DFT results

crystal; symmetry; theory; remark; top optical phonon [cm⁻¹]
pyrochlore Lu2Ge2O7; Fd-3m; DFT-r2SCAN; without LO-TO splitting; 784